Simulation summary

Task: estimate the r²SCAN result for Sr6HfO8 (Fm-3m) (remark: without LO-TO splitting).
Answer: highest zone-center phonon 582 cm-1

Q: What does r²SCAN give for Pb3FeNb2O9 (P-3m1, trigonal) (with the lattice vectors of Ba3FeNb2O9) (remark: doubtful: a control may not isolate what it is meant to, or may not be quite as described; without LO-TO splitting)?
A: The highest zone-center phonon is 743 cm-1.